DFT results

| formula | space group | case | theory | formation energy [eV per atom] | experimental value |
|---|---|---|---|---|---|
| TaBSe | R-3m | - | optB86b-vdW | -0.81 | - |
| CaPt3Al2 | P6/mmm | - | r²SCAN | -1.12 | - |
| BiZrO4 | P-1 | - | r²SCAN+D4 | -2.43 | - |
| Cu2GeO3 | Cc | - | B3LYP | -1.07 | - |
| TiNiAs | Pnma | - | r²SCAN | -0.83 | - |
| 15R-zinc sulfide | - | - | r²SCAN | -0.98 | ZnS (phase not stated): formation enthalpy = -1.05 eV/atom (298 K) |
| cubic ruthenium ditelluride | - | - | r²SCAN | -0.39 | formation enthalpy = -179 kJ/mol, or -0.618 eV/atom (pyrite type, 298 K) |
| Cs2AsP2 | Fmmm | - | r²SCAN+rVV10 | -0.60 | - |
| Tm7Ta8MnC16 | P-1 | spin-restricted | r²SCAN | -0.59 | - |
| Y4C7 | P21/c | - | r²SCAN | -0.45 | - |
| Ge2SiAs3 | C2/m | - | r²SCAN+rVV10 | -0.07 | - |
| Bi3InO6 | Cmc21 | - | r²SCAN+rVV10 | -1.40 | - |